bare monoclinic WO3(001), ordered monolayer of the phosphonic acid C11H23O3P (R-PO(OH)2 → RPO3H* + H*, R = undec-10-enyl, H* on a surface anion), 3.69 molecules per nm², 2 per cell
functional: rev-vdW-DF2
remark: this kind of calculation missed its lab check; protons moved, so the layer isn't quite the equation's product
coating thickness t (highest atom of the surface before coating to highest atom of the monolayer, H ignored): 10.7 Å

bare Pt(111) surface, ordered monolayer of the phosphonic acid C7H9O3P (R-PO(OH)2 → RPO3H* + ½ H2, R = benzyl), surface density 3.75 molecules per nm², 1 in each cell
functional: rev-vdW-DF2
remark: this kind of calculation missed its lab check; includes a rearrangement of the surface
coating thickness t (highest atom of the surface before coating to highest atom of the monolayer, H ignored): 7.2 Å

bare W(110) surface, ordered monolayer of the carboxylic acid C8H8O2 (R-COOH → RCOO* + ½ H2, R = benzyl), surface density 3.54 molecules per nm², 1 in each cell
functional: rev-vdW-DF2
remark: this kind of calculation missed its lab check
coating thickness t (highest atom of the surface before coating to highest atom of the monolayer, H ignored): 6.5 Å

bare tetragonal W2N(001), of the β-Mo2N type, ordered monolayer of the thiol C6H6S (R-SH → RS* + ½ H2, R = phenyl), surface density 3.64 molecules per nm², 2 in each cell
functional: rev-vdW-DF2
remark: this kind of calculation missed its lab check; a ring has leant over, and binds through its carbons
coating thickness t (highest atom of the surface before coating to highest atom of the monolayer, H ignored): 4.3 Å